monoclinic HfO₂ (space group P2₁/c), F-on-O substitution, charge +1, at a 3-fold site of O, C1 symmetry
functional: HSE06 at r2SCAN's lattice
⟨d(F–Hf)⟩ over 2 Hf neighbors of the defect F: 2.169 Å